DFT results

| Formula | Symmetry | Functional | Remark | ΔE$_{mix}$ vs. Pm InGa$_{5}$N$_{6}$ and Pm InAl$_{5}$N$_{6}$ [meV per atom] |
|---|---|---|---|---|
| Ga$_{3}$Al$_{2}$InN$_{6}$ | Pm, #6 | DFT-PBE | - | -2.805 |
| GaAl$_{4}$InN$_{6}$ | Pm, #6 | DFT (LDA) | doubtful: it includes the strain energy of another functional's geometry | -1.513 |